Computed values

r2SCAN predicts that Hf3Zr3AlBi2 in P-62m has an avg. Bader vol. (Hf) of 19.5 Å³, an avg. Bader vol. (Zr) of 19.1 Å³, an avg. Bader vol. (Al) of 21.9 Å³ and an avg. Bader vol. (Bi) of 33.1 Å³.